First-principles data

According to AM05, Sr2ZnSbP [Ima2] has an electron effective mass m* of 0.71 mₑ.
At the rVV10 level, WAg2Se4 [I-42m] (remark: doubtful) shows an electron effective mass m* of 0.62 mₑ.
At the vdW-DF2 level, Ra4TeSH4 [Cmmm] shows an electron effective mass m* of 0.36 mₑ.
According to PBEsol, AlSc2P3 [C222] (remark: doubtful) has an electron effective mass m* of 2.34 mₑ.
According to vdW-DF2, La2SeSO2 [Cmc21] (remark: doubtful) has an electron effective mass m* of 0.57 mₑ.
According to r2SCAN, K4RbCsBr6 [C2/m] has an electron effective mass m* of 0.39 mₑ.
At the r2SCAN level, Na4SiCN4 [C2/m] shows an electron effective mass m* of 0.56 mₑ.
At the r2SCAN level, In4AlP3As2 [Imm2] shows an electron effective mass m* of 0.08 mₑ.
According to r2SCAN+rVV10, InAlGaAs2Sb [P1] has an electron effective mass m* of 0.07 mₑ.
According to r2SCAN, WMnAl2O8 [Cmmm] has an electron effective mass m* of 0.62 mₑ.
According to mTASK, GaInLi2S4 [I-4] has an electron effective mass m* of 0.65 mₑ.
According to PBEsol, Sc2Ag2HfZrS8 [C2/m] has an electron effective mass m* of 0.22 mₑ.
At the HSEsol level, SrBa3SeTe3 [Amm2] (remark: doubtful) shows an electron effective mass m* of 0.37 mₑ.
At the r2SCAN+SOC level, Pb3CdSnTe5 [Cm] (remark: doubtful: the gap is so narrow that the bands may be inverted) shows an electron effective mass m* of 0.18 mₑ.
At the r2SCAN level, BiCdKCl6 [P312] shows an electron effective mass m* of 1.16 mₑ.
At the TASK level, GaAl2S3 [C2/m] shows an electron effective mass m* of 0.94 mₑ.
At the PBEsol level, MoMgN2 [P63/mmc] shows an electron effective mass m* of 0.59 mₑ.
According to r2SCAN, Zn4Cd2S2TeSe3 [Cm] has an electron effective mass m* of 0.13 mₑ.
According to PBEsol, Na4InBr5 [I4/m] has an electron effective mass m* of 0.42 mₑ.
At the LDA level, Ba3SiGe2O9 [R-3m] shows an electron effective mass m* of 0.33 mₑ.
At the HSE06+D3 level, an isolated sheet of InGeTe3 [R-3] (1-layer-thick film) (remark: doubtful) shows an electron effective mass m* of 0.40 mₑ.
According to WC, Zn4SbPN6 [Cm] has an electron effective mass m* of 0.20 mₑ.
According to r2SCAN, Al4GaInSb6 [Cm] has an electron effective mass m* of 0.09 mₑ.
At the r2SCAN level, PtTiO4 [I41md] shows an electron effective mass m* of 0.96 mₑ.
According to r2SCAN, Cu4MgCaSi2Se6Te2 [Cm] has an electron effective mass m* of 0.19 mₑ.
According to AM05, Sr2SiO4 [I4/mmm] (remark: doubtful) has an electron effective mass m* of 0.55 mₑ.
According to r2SCAN+D3(BJ), Hf2S3Se [P21/m] (remark: doubtful) has an electron effective mass m* of 0.57 mₑ.
At the HSE06 level, SnZnP2 [Fdd2] shows an electron effective mass m* of 0.11 mₑ.
At the GAM level, MnPt3O8 [R-3m] (remark: not the ground state) shows an electron effective mass m* of 2.93 mₑ.
According to HISS, a sheet of Ge6SnSe8 [R-3] (1 layer) has an electron effective mass m* of 0.36 mₑ.
At the HSE06 level, GaIn4P4Sb [Imm2] shows an electron effective mass m* of 0.08 mₑ.
According to r2SCAN, Cd3Mg2Se2Te3 [Cm] has an electron effective mass m* of 0.15 mₑ.